Computed values

a-Si3N4 with 4.3 NH2/nm² and 4.3 NH/nm², reaction [CH3O3S]* + HfCp(NMe2)3 → NMe2* + [CH3O3S]Hf(C5H5)(NMe2)2 (HfCp(NMe2)3 = (cyclopentadienyl)tris(dimethylamido)hafnium) at a full inhibitor layer of methanesulfonic acid (bound by MeSO3H + NH2* → CH3SO3* + NH3; 3.4 per nm²), at a gas pressure of 10 Pa, in a 1.16 nm² simulation cell
functional: transition-state theory on rev-vdW-DF2//r²SCAN+rVV10
remark: not checked against measurements; from a constrained structure, not a true saddle; its edge-sharing tetrahedra may be unusually reactive; one patch of a glass that a learned potential made; the slab has a lower form; with estimated vibrations
log10(k/s⁻¹) from the adsorbed state at 250 °C: -29.8

FeB-type hafnium monosilicide
functional: r²SCAN with spin–orbit coupling
remark: not checked against measurements
resistivity–mean free path product for transport along a, constant-λ approximation: 39.7 ×10⁻¹⁶ Ω m²
ρλ along the b axis at constant λ: 35.1 ×10⁻¹⁶ Ω m²
(ρ₀λ)_c, constant mean free path: 47.6 ×10⁻¹⁶ Ω m²
direction-averaged ρ₀λ product (constant mean free path approximation): 40.2 ×10⁻¹⁶ Ω m²